formula; case; method; remark; lowest-energy charge state with the Fermi level at the valence-band maximum of monoclinic HfO2 [e]; stable charge state at E_F = E_CBM of monoclinic HfO2 [e]
O vacancy near the interface of m-HfO2(001) on a-SiO2; m-HfO2, 1.7 Å from interface 2, 3×Hf coordination; HSE06; "one site in one model; shallow levels aren't counted"; 2; -2